| Compound | Space group | System | Method | Remark | Result | experiment |
|---|---|---|---|---|---|---|
| Cs3HoBr6 | Fm-3m | - | PBEsol | - | maximum spin magnetic moment on a single atom 3.759 μ_B | - |
| monoclinic ordered Pb4CdS2.5Te2.5 | Cm, No. 8 | under uniaxial strain of +1% in the [100] direction | PBE | - | longest center-to-vertex distance in the Cd coordination polyhedron 2.929 angstrom; mean transverse normal strain -0.158 % | - |
| Al2AsP | P-4m2 | on the lattice of Ga2AsP | PBE0 | - | computed band gap Eg 2.6 eV | - |
| rhombohedral ordered Zr0.8Ti0.2N | R-3m, No. 166 | (0001)-plane biaxial strain: +1%, cell clamped out of plane | PET-OMat-S (machine-learned potential) | - | ΔE vs. the undeformed cell 3.886 meV/atom; half-trace of the in-plane stress tensor (compression negative) 5.237 GPa | - |
| HfZr3O8 | P-4m2 | +1.6% biaxial strain in the (001) plane, other dimensions held | PBE | - | computed band gap Eg 3.9 eV | - |
| cubic BrCs | Pm-3m, No. 221 | same cell size and shape as CsI | PBE0@PBE | - | computed direct band gap 5.596 eV | unstrained BrCs (CsCl type, Pm-3m): band gap 7.3 eV (mostly low-temperature values) |
| tetragonal In | I4/mmm, No. 139 | +2.4% equibiaxial strain in (001) | PBE | - | density of electronic states g(E) within roughly 0.2 eV on either side of the Fermi level 0.483 states/eV per atom; mean Fermi velocity ⟨vF⟩ 13.90 10⁵ m/s; half-trace of the in-plane stress tensor (compression negative) 0.949 GPa | - |
| tetragonal N5Sc4Y | I4/mmm, No. 139 | uniaxially strained by +1% along [001], zero transverse strain | PBEsol | - | density of electronic states g(E) within roughly 0.2 eV on either side of the Fermi level 0.029 states/eV per atom; ΔE vs. the undeformed cell 1.326 meV/atom; tension-positive uniaxial stress 3.786 GPa | - |
| trigonal Bi2Cu2InPd2Sn | P3m1, No. 156 | shear strain of +3.38% between the [1-100] and [0001] directions | r2SCAN | - | computed band gap Eg 0.0 eV | - |
| tetragonal GePdTa | P4/nmm, No. 129 | - | PET-MAD-S 1.6 (machine-learned potential) | - | ΔHf -0.3 eV atom⁻¹ | - |
| gamma-Ca2O4Si | - | - | PBEsol | - | computed direct band gap 4.361 eV | - |
| monoclinic Al4In2NP5 | Cm, No. 8 | uniaxially strained by +1.5% along [100], zero transverse strain | r2SCAN | - | ΔE vs. the undeformed cell 2.273 meV/atom; tension-positive uniaxial stress 2.475 GPa | - |
| GeSb2SeTe3 | - | nanosheet | PBE | - | computed direct band gap 0.444 eV | - |
| YAlBN3 | P3m1 | - | PET-OMat-S (machine-learned potential) | without LO-TO splitting | highest phonon wavenumber at q = 0 (without LO–TO splitting) 1173 cm-1 | - |
| tetragonal LiO3Ta | P4/mbm, No. 127 | - | r2SCAN | - | computed band gap Eg 2.5 eV | LiO3Ta (R3c): band gap 4.6 eV |
| rhombohedral BrF2Na | R-3m, No. 166 | - | PBE+SOC | - | minimum optical phonon frequency ω_min at the Γ point (imaginary modes negative) -46.80 cm-1 | - |